At the harmonic transition-state theory on RPBE//rev-vdW-DF2 level, the elementary step MoCl5* + H* ⟶ MoCl4* + HCl* on H-precovered Mo(321) at 10.8 H per nm² (slab cell with a surface area of 1.11 nm²) (remark: the layer rearranges into a higher form than its reference, and a lower one may exist; it may split as it lands; only an estimate, as no saddle converged; may be too fast, as any rise to the separated fragments isn't counted) shows a log10 of the forward reaction rate per site in s⁻¹ at unit coverages and 200 °C of -0.4, a log10 of the forward reaction rate per site in s⁻¹ at unit coverages and 300 °C of 2.4 and a log10 of the forward reaction rate per site in s⁻¹ at unit coverages and 400 °C of 4.4.